Computed values

When monoclinic Zn2GeSiN4 [No. 7] is calculated with PET-MAD-S 1.6 (machine-learned potential), the ΔH_f is -0.68 eV/atom.

In experiments on TiN (Fm-3m), the work function is 4.5 eV. When the (1 1 0) facet of rock salt TiN [No. 225] (film 10.4 angstroms in thickness) is calculated with PW91, the WF is 2.81 eV.

When rhombohedral Ge5Si3 [No. 160] is calculated with LDA, the computed widest gap in the density of states around E_F is 0.284 eV and the computed HOMO-LUMO energy gap ΔE_HL is 0.284 eV.

When a free-standing 2D crystal of monoclinic LiFeI4 [No. 12] (2-layer) is calculated with rev-vdW-DF2, the WF is 5.92 eV.

We ran PBE on the (0 1 0) facet of orthorhombic InAl2Sb3 [No. 44] (film 20.2 angstroms in thickness) and found that its specific surface energy is 0.53 J m⁻².

When aluminum substituting for germanium (AlGe) in pyrochlore Y2Ge2O7 [No. 227] (1 out of 8) is calculated with r2SCAN (remark: doubtful: it includes the strain energy of another functional's geometry), the substitutional energy is -1.29 eV.

We ran PBE on the (110) surface of B2 HfRu [Pm-3m] (9.1 Å film) and found that its computed E_g is 0.00 eV.

When magnesium substituting for indium (MgIn) (site 2 of 2) in trigonal In5GaN6 [No. 157] (1 out of 15) is calculated with WC (remark: doubtful: it includes the strain energy of another functional's geometry), the substitutional energy is -0.25 eV.

Experimentally, SiO2 (phase not stated) has a mean surface energy of 0.3 J/m². We ran LDA on the (110) surface of stishovite (SiO2) [P42/mnm] (5.9 Å film) and found that its specific surface energy is 1.37 J m⁻².

We ran LDA on a sheet of Bi3SbTe6 [Cm] (1 layer) and found that its direction-averaged hole mass m_h (harmonic mean) is 0.445 m0.

When a neutral La vacancy in La2CuO4 [Cmce] (28-atom cell) is calculated with AM05, the N(E) within ~0.4 eV of E_F is 0.334 states/eV per atom.

When the (0001) facet of hexagonal NbC [No. 194] (film 8.9 angstroms in thickness) is calculated with PBE, the ⟨d_NN⟩ is 2.102 Å, the slab thickness d between the centres of the outermost atoms is 6.719 Å and the separation of the closest pair of atoms is 2.057 Å.